First-principles data

According to r²SCAN, Fe4Ni5 (Immm) has a mean Bader charge (Fe) of 0.30 e and a mean Bader charge (Ni) of -0.24 e.
According to r²SCAN, LaPt2GaAl (I-4m2, no. 119) has a mean Bader charge (La) of 1.68 e, a mean Bader charge (Pt) of -2.00 e, a mean Bader charge (Ga) of 0.47 e and a mean Bader charge (Al) of 1.85 e.
At the r²SCAN level, Ta3Co4B7 (Cmcm, no. 63) shows a mean Bader charge (Ta) of 1.67 e, a mean Bader charge (Co) of -0.09 e and a mean Bader charge (B) of -0.67 e.
At the r2SCAN+rVV10 level, Ba2Au2BiSb (P-6m2, no. 187) shows a mean Bader charge (Ba) of 1.35 e, a mean Bader charge (Au) of -0.81 e, a mean Bader charge (Bi) of -0.50 e and a mean Bader charge (Sb) of -0.58 e.
According to r²SCAN, Sc3ZnC4 (Immm, no. 71) has a mean Bader charge (Sc) of 1.64 e, a mean Bader charge (Zn) of 0.19 e and a mean Bader charge (C) of -1.28 e.
At the r²SCAN level, Fe2RhCu (P4/mmm, no. 123) shows a mean Bader charge (Fe) of 0.43 e, a mean Bader charge (Rh) of -0.72 e and a mean Bader charge (Cu) of -0.15 e.
According to r²SCAN, Fe4AlGe (C2/m, no. 12) has a mean Bader charge (Fe) of -0.18 e, a mean Bader charge (Al) of 1.47 e and a mean Bader charge (Ge) of -0.74 e.
At the r²SCAN level, Zr4AlC2S (P-6m2) shows a mean Bader charge (Zr) of 1.69 e, a mean Bader charge (Al) of -0.95 e, a mean Bader charge (C) of -2.21 e and a mean Bader charge (S) of -1.40 e.
At the r²SCAN level, Y10Si6B (P-31m, no. 162) shows a mean Bader charge (Y) of 1.56 e, a mean Bader charge (Si) of -2.21 e and a mean Bader charge (B) of -2.31 e.
At the r²SCAN level, SrZn2Al3 (P6/mmm, no. 191) shows a mean Bader charge (Sr) of 1.32 e, a mean Bader charge (Zn) of -1.02 e and a mean Bader charge (Al) of 0.24 e.
According to r²SCAN, Na2ZrMo3O12 (C2/c) has a mean Bader charge (Na) of 0.91 e, a mean Bader charge (Zr) of 2.74 e, a mean Bader charge (Mo) of 2.76 e and a mean Bader charge (O) of -1.07 e.
At the r²SCAN level, La2WO6 (P2_1/c, no. 14) shows a mean Bader charge (La) of 2.22 e, a mean Bader charge (W) of 3.09 e and a mean Bader charge (O) of -1.25 e.
According to r²SCAN, Y2CoIr3P4 (P-4m2, no. 115) has a mean Bader charge (Y) of 1.79 e, a mean Bader charge (Co) of 0.15 e, a mean Bader charge (Ir) of -0.81 e and a mean Bader charge (P) of -0.32 e.
According to r²SCAN, Ag2Zn3Ga3 (C2/m, no. 12) has a mean Bader charge (Ag) of -0.28 e, a mean Bader charge (Zn) of 0.15 e and a mean Bader charge (Ga) of 0.04 e.
According to r²SCAN, KNa2Zn2F7 (I4/mmm, no. 139) has a mean Bader charge (K) of 0.90 e, a mean Bader charge (Na) of 0.92 e, a mean Bader charge (Zn) of 1.51 e and a mean Bader charge (F) of -0.82 e.
At the r²SCAN level, Ag2ZrF6 (P2_1/c, no. 14) shows a mean Bader charge (Ag) of 0.82 e, a mean Bader charge (Zr) of 2.87 e and a mean Bader charge (F) of -0.75 e.
According to r²SCAN, Mg2In6Ga (C2/m) has a mean Bader charge (Mg) of 1.45 e, a mean Bader charge (In) of -0.38 e and a mean Bader charge (Ga) of -0.63 e.
According to r²SCAN, Nb4Pt5Sn5 (I-4, no. 82) has a mean Bader charge (Nb) of 1.45 e, a mean Bader charge (Pt) of -1.63 e and a mean Bader charge (Sn) of 0.47 e.
At the r2SCAN+rVV10 level, Y4N3 (R-3m, no. 166) shows a mean Bader charge (Y) of 1.67 e and a mean Bader charge (N) of -2.01 e.
According to r²SCAN, Fr2TlF5 (P4/mmm, no. 123) has a mean Bader charge (Fr) of 0.94 e, a mean Bader charge (Tl) of 1.89 e and a mean Bader charge (F) of -0.76 e.
According to r²SCAN, AgAu2 (I4_1/amd, no. 141) has a mean Bader charge (Ag) of 0.26 e and a mean Bader charge (Au) of -0.13 e.
According to r²SCAN, Y3ZnS2 (Immm, no. 71) has a mean Bader charge (Y) of 1.69 e, a mean Bader charge (Zn) of -1.78 e and a mean Bader charge (S) of -1.64 e.
According to r²SCAN, Zr2MnOs3 (R-3m, no. 166) has a mean Bader charge (Zr) of 1.63 e, a mean Bader charge (Mn) of 0.37 e and a mean Bader charge (Os) of -1.21 e.
According to r²SCAN, Sr3Ta2O8 (R-3m, no. 166) has a mean Bader charge (Sr) of 1.66 e, a mean Bader charge (Ta) of 2.76 e and a mean Bader charge (O) of -1.32 e.